Computed values

rev-vdW-DF2 gives the band of the antisymmetric Sn-N stretch of N bonded to two C and Sn (mixed with the skeletal bend at N bonded to two C and Sn; 2 modes per cell) at the reacting site after the step O-SiMe3* + Sn(NMe2)4 → O-Sn(NMe2)3* + SiMe3(NMe2) (earlier: SiMe3(NMe2) binds at O-H and loses NMe2 as HNMe2) on (101)-oriented alpha-cristobalite SiO2 with 4.9 Q3 Si-OH surface sites per nm² (1.6 nm² cell) (remark: such values missed their lab check in r2SCAN+rVV10; the product may have lower forms) a harmonic wavenumber (intensity-weighted mean) of 503 cm-1.